YSc2InGa2N6 (space group Cm) by r²SCAN -> mass density 6.171 g/cm³, average nearest-neighbor distance ⟨d_NN⟩ 2.180 angstrom, a 16.31 angstrom, unit cell dimension b 3.184 angstrom, length of lattice vector c 5.662 angstrom, angle between the a and c axes of the conventional cell 108.8 deg